| Formula | System | Functional | Length of the Ir–C bond that is cleaved in the reaction [Å] | Mayer bond order for the iridium–carbon bond that undergoes cleavage in the reaction | Length of the H–N bond that is cleaved in the reaction [Å] | Mayer bond order for the hydrogen–nitrogen bond that undergoes cleavage in the reaction | Distance between the Ir and N atoms that become bonded in the reaction [Å] | Mayer bond order (MBO) of the Ir–N bond created during the reaction |
|---|---|---|---|---|---|---|---|---|
| product complex of the gas-phase protolysis Ir(MeCp)(cod) + N2H4 → Ir(NH2NH)(cod) + MeCpH | singlet; MeCpH: 1-methylcyclopentadiene, cod: 1,5-cyclooctadiene | ωB97X-D3(BJ) | 2.14 | 1.41 | 4.23 | 0.00 | 2.05 | 1.28 |